First-principles data

With r2SCAN meta-GGA, we obtain for Ti4Nb2In3 (C2/m, No. 12) a resistivity times mean free path along worst axis of 45.3 ×10⁻¹⁶ Ω m².

Calculations on Sr2Cu4GaGe3 (P-4m2, No. 115) with r2SCAN meta-GGA yield a bulk modulus of 79 GPa.

With r2SCAN meta-GGA, we obtain for Zr2Ru6B (Fm-3m) a colour CIELAB (L*) of 79, a colour CIELAB (a*) of -1, a colour CIELAB (b*) of 3 and a colour CIELAB (C*) of 3.

With r2SCAN+rVV10, we obtain for BaCeAuSe2S (Cmcm, No. 63) a field gradient Vzz (S) of -7.44 ×10²¹ V/m², a field gradient's asymmetry (S) of 1, a quadrupole coupling size (S) of 12.5 MHz and a highest NQR line (S) of 7.20 MHz.

Calculations on RbGe2Br5 (Cmcm, No. 63) with r2SCAN+rVV10 yield a mean Bader charge (Rb) of 0.85 e, a mean Bader charge (Ge) of 1.00 e and a mean Bader charge (Br) of -0.57 e.

Calculations on CsAg3Cl4 (Cmmm) with r2SCAN+rVV10 shifted to the HSE06 gap yield a calculated onset above band gap of 1.11 eV, an onset of direct absorption at 10 per μm of 4.81 eV, a direct absorption at 589 nm of 0.00 per μm and an efficiency of an ideal solar cell 0.5 μm thick by direct absorption of 1.4 %.

With r2SCAN meta-GGA, we obtain for TiNbVIr (F-43m, No. 216) a volume of 15 Å³/atom.

With r2SCAN meta-GGA, we obtain for Sr2CaIrO6 (I4/m, No. 87) a Curie Weiss temperature of -276 K.

Calculations on Bi2CuSbS5 (Cmc21) with r2SCAN meta-GGA yield an energy above hull of 64 meV/atom, a cohesive energy of 3.18 eV/atom, a density of 5.98 g/cm³ and a formation energy with spin-orbit coupling of -0.255 eV/atom.

With r2SCAN+rVV10, we obtain for Cs4(SH)2Se (I4/mmm) a mean Bader charge (Cs) of 0.78 e, a mean Bader charge (H) of -0.04 e, a mean Bader charge (Se) of -1.43 e and a mean Bader charge (S) of -0.80 e.

With r2SCAN meta-GGA, we obtain for La3ZnIn (Cmcm, No. 63) (remark: metallic, and in good metals electrons carry most of the heat) a bulk over shear modulus of 1.98, a longitudinal sound speed of 3.19 km/s, a transverse sound speed of 1.75 km/s, a mean sound speed of 1.95 km/s, a Debye temperature of 185 K and a minimum lattice thermal conductivity of 0.38 W/(m K).

With r2SCAN meta-GGA, we obtain for gamma-P3N5 a distance to the next valence band of 1.47 eV.

Calculations on Tl4HgI6 (P4/mnc) with r2SCAN+rVV10 shifted to the HSE06 gap yield a refractive index at long wavelengths of 2.54, an electronic permittivity of 6.44, a refractive index at 589 nm of 2.81, a birefringence at long wavelengths of 0.143, a birefringence at 589 nm of 0.184 and an onset of direct absorption at 1 per μm of 2.26 eV.

Calculations on Mg3Ga2Al (Ibam, No. 72) with r2SCAN meta-GGA yield a volume of 20 Å³/atom.

Calculations on Cu2Au6Al (Fmmm, No. 69) with r2SCAN meta-GGA yield an interband ε2 (0.5 eV) of 89, an interband ε2 (0.75 eV) of 39, an interband ε2 (1 eV) of 21, an interband ε2 (1.25 eV) of 12, an interband ε2 (1.5 eV) of 8.0 and an interband ε2 (2 eV) of 4.7.

Calculations on Zn2MnSe3 (Cc, No. 9) with r2SCAN meta-GGA yield a volume of 24 Å³/atom.

Calculations on Mn3Se2S4 (P3m1) with r2SCAN+rVV10 yield a volume of 19 Å³/atom.

With r2SCAN meta-GGA, we obtain for LaPd3Se4 (Pm-3n, No. 223) (remark: metallic, and in good metals electrons carry most of the heat) a bulk over shear modulus of 3.33, a longitudinal sound speed of 4.21 km/s, a transverse sound speed of 1.95 km/s, a mean sound speed of 2.20 km/s, a Debye temperature of 233 K and a minimum lattice thermal conductivity of 0.57 W/(m K).

With r2SCAN+U, we obtain for Na4Co7(PO4)6 (Cm, No. 8) an electron density of states mass of 23 m_e, an effective density of conduction states at 300 K of 2.8e+21 per cm³, a distance to the next conduction band of its spin of 0.00 eV, a hole mass of 14 m_e, a hole density of states mass of 7.2 m_e and an effective density of valence states at 300 K of 4.8e+20 per cm³.

With r2SCAN meta-GGA, we obtain for Ca2MgNi4Sb3 (P-4m2, No. 115) an absorption of a small sphere in water (400 to 700 nm) of 26 μm²/μm³ and an absorption of a small sphere in water (700 to 1350 nm) of 7.8 μm²/μm³.

Calculations on Cu3Sn3S8 (R-3m, No. 166) with r2SCAN meta-GGA yield a mean Bader basin volume (Cu) of 13.3 Å³, a mean Bader basin volume (Sn) of 14.6 Å³ and a mean Bader basin volume (S) of 24.1 Å³.

Calculations on Sc2MnZn3 (P63/mmc, No. 194) with r2SCAN meta-GGA yield a mean Bader basin volume (Sc) of 12.6 Å³, a mean Bader basin volume (Mn) of 18.3 Å³ and a mean Bader basin volume (Zn) of 19.2 Å³.

Calculations on CsPaPuO6 (Imma, No. 74) with r2SCAN shifted to the HSE06 gap yield a refractive index at long wavelengths of 2.06, an electronic permittivity of 4.26, a refractive index at 589 nm of 2.18, a birefringence at long wavelengths of 0.109, a birefringence at 589 nm of 0.209 and an onset of direct absorption at 1 per μm of 2.52 eV.

Calculations on Ba2Mg12In5 (R-3m, No. 166) with r2SCAN meta-GGA yield a plasma frequency of 3.41 eV, a rms Fermi velocity of 6.04 ×10⁵ m/s, a resistivity times mean free path of 27.3 ×10⁻¹⁶ Ω m², a lowest plasma frequency of 3.09 eV, a highest plasma frequency of 3.56 eV and a resistivity times mean free path along best axis of 25.1 ×10⁻¹⁶ Ω m².